| Compound | Space group | Case | Functional | Atomic volume [Å3/atom] |
|---|---|---|---|---|
| B4N2PAs | P3m1 | at 12 GPa | HISS | 8.6 |